Task: estimate the PBEsol result for CsClF6 [R-3m].
Answer: calculated electronic band gap 3.30 eV

Task: estimate the MS0 result for VRu2Ga [P4/mmm].
Answer: calculated electronic band gap 0.00 eV

Q: What does GW (G0W0@r²SCAN) give for La2CdPtO6 [R-3] (uniaxial strain ∥ [1-100]: -2.4%)?
A: The calculated electronic band gap is 3.36 eV.

Task: estimate the PBEsol result for La2Ni17 [R-3m].
Answer: calculated electronic band gap 0.00 eV